Calculated properties

Crystal & System & Theory & Remark & Fermi level, counted upwards from the conduction band minimum, at which the ion takes two electrons and parts into a neutral O vacancy and a distant ion (charge +1) [eV] \\
\hline
F on O's site in amorphous InGaZnO4 (cooled at 270 K/ps) & at an O site originally bonded to Ga at 1.83 Å, Zn at 2.02 Å, In at 2.14 Å, In at 2.21 Å & DD-PBE0 & a learned potential made the glass; not checked against measurements; one site in one model & -0.18 \\